Computed values

At the r²SCAN+rVV10 level, the band of the Al-Si stretch of Si bonded to Al and three C (mixed with the motion of the slab's own bonds; one mode per cell) at the reacting site after the step SiMe3(NMe2) → SiMe3* + NMe2* on clean Al(111) (in-plane cell area of 1.1 nm²) (remark: not checked against measurements; the product may have lower forms) shows an integrated IR absorption intensity per cell, polarised along the surface normal of 4.8 km/mol.

According to r²SCAN+rVV10, the band of the bend of CH bonded to two C and Mo (the lower in wavenumber of 2 such; one mode per cell) at the reacting site before the step C5H5* + H* → CpH (earlier: CpH dissociates at a bond to H) on clean Mo(110) (in-plane cell area of 1.1 nm²) (remark: not checked against measurements) has an integrated IR absorption intensity per cell, polarised along the surface normal of 6.6 km/mol.

At the HSE06-D3(BJ) level, the band of the rock of CH3 bonded to Si (mixed with the antisymmetric Si-C stretch of CH3 bonded to Si; motion of the slab's own bonds; the 3rd highest in wavenumber of 3 such; 2 modes per cell) at the reacting site after the step O-H* + SiMe3(NMe2) → O-SiMe3* + HNMe2 on α-quartz SiO2(10-10) with a vicinal OH density of 7.6 per nm² (in-plane cell area of 1.3 nm²) (remark: not checked against measurements; the product may have lower forms; less sure, as it couples to atoms that were held) shows an integrated IR absorption intensity per cell, polarised along the surface normal of 0.9 km/mol.

According to DFT-PBEsol, the band of the rock of CH3 bonded to O (2 modes per cell) at the reacting site after the step MeOH → OMe* + H* (MeOH dissociates at a bond to H) on Ru(0001) covered by a quarter monolayer of hcp-hollow O in a (2×2) structure (in-plane cell area of 1.0 nm²) (remark: not checked against measurements; the product may have lower forms) has an integrated IR absorption intensity per cell, polarised along the surface normal of 0.1 km/mol.

According to r²SCAN+rVV10, the band of the antisymmetric C-H stretch of CH3 bonded to C (6 modes per cell) at the reacting site after the step N-H* + Hf(NEtMe)4 → N-Hf(NEtMe)3* + HNEtMe on Si(100)-2×1 saturated with one NH2 and one H per dimer (NH2 groups aligned on one side of the row) (in-plane cell area of 1.2 nm²) (remark: not checked against measurements; the product may have lower forms) has an integrated IR absorption intensity per cell, polarised along the surface normal of 26 km/mol.

At the rev-vdW-DF2 level, the band of the antisymmetric N-H stretch of weakly hydrogen-bonded NH2 bonded to Si (one mode per cell) at the reacting site after the step N-H* + Hf(NMe2)4 → N-Hf(NMe2)3* + HNMe2 on β-Si3N4(0001) with surface densities of 6.0 nm⁻² for NH2 and 6.0 nm⁻² for NH (in-plane cell area of 1.5 nm²) (remark: not checked against measurements; the product may have lower forms) shows an integrated IR absorption intensity per cell, polarised along the surface normal of 0.6 km/mol.

According to DFT-PBEsol, the band of the umbrella of CH3 bonded to N (mixed with the antisymmetric deformation of CH3 bonded to N; 6 modes per cell) at the reacting site after the step Si-H* + Hf(NMe2)4 → Si-Hf(NMe2)3* + HNMe2 on 4H-SiC(0001) with 1 ML of H atop the surface Si atoms (in-plane cell area of 1.0 nm²) (remark: not checked against measurements; the product may have lower forms; rough, from few k-points) has an I_IR per cell (in-plane, x + y) of 23 km/mol.

According to r²SCAN+rVV10, the band of the bend of OH bonded to two Hf (mixed with the antisymmetric Hf-O stretch of O bonded to two Hf; the 4th highest in wavenumber of 6 such; 5 modes per cell) at the reacting site before the step O-H* + O-HfCl3* → (O)2HfCl2* + HCl (earlier: HfCl4 binds at O-H and loses Cl as HCl) on amorphous HfO2 with a surface OH density of 6.7 nm⁻² (in-plane cell area of 1.2 nm²) (remark: not checked against measurements; one small patch, and a learned potential made the glass) has an integrated IR absorption intensity per cell, polarised along the surface normal of 130 km/mol.

According to DFT-PBEsol, the band of the antisymmetric deformation of SiH3 bonded to O (the lower in wavenumber of 2 such; one mode per cell) at the reacting site after the step O-H* + SiH3(NiPr2) → O-SiH3* + HNiPr2 on amorphous InGaZnO4 with a surface OH density of 6.9 nm⁻² (in-plane cell area of 1.2 nm²) (remark: not checked against measurements; one small patch, and a learned potential made the glass; the product may have lower forms) has an integrated IR absorption intensity per cell, polarised along the surface normal of 0.0 km/mol.

At the rev-vdW-DF2 level, the band of the O-H stretch of OH bonded to two Al (one mode per cell) at the reacting site after the step O-H* + RuCp2 → O-Ru(C5H5)* + CpH on hydroxylated α-Al2O3(0001), with 15.3 bridging OH per nm² (1.4 nm² cell) (remark: not checked against measurements; the product may have lower forms) shows an integrated IR absorption intensity per cell, polarised along the surface normal of 5.7 km/mol.

According to r²SCAN+rVV10, the band of the Ge-H stretch of GeH bonded to three Ge (2 modes per cell) beside the reacting site before the step BH3(g) → BH2* + H* (at two bonded surface atoms (bare Ge and bare Ge)) on Ge(110) with adsorbed H covering the rest of the surface (in-plane cell area of 1.4 nm²) (remark: not checked against measurements) has an integrated IR absorption intensity per cell, polarised along the surface normal of 35 km/mol.

According to rev-vdW-DF2, the band of the twist of CH2 bonded to C and S (mixed with the rock of CH3 bonded to C; the lower in wavenumber of 2 such; one mode per cell) at the reacting site after the step EtSH → SEt* + H* (EtSH dissociates at a bond to H) on clean Co(0001) (in-plane cell area of 0.8 nm²) (remark: not checked against measurements; the product may have lower forms) has an integrated IR absorption intensity per cell, polarised along the surface normal of 0.2 km/mol.